Computed values

free-standing ZrO2 slab (parent phase: monoclinic P21/c, orientation: (001), cation layers: 6), 2 Ga_Zr and 1 V_O in a bare 2×1 cell of 54 Å², dopants in the first subsurface cation layer by r2SCAN+rVV10 (remark: this method missed its lab check; the doped film is only metastable; the doped film is only metastable with the dopants in the middle) → E(Ga at site) − E(Ga at mid-film), negative if favorable -0.263 eV per Ga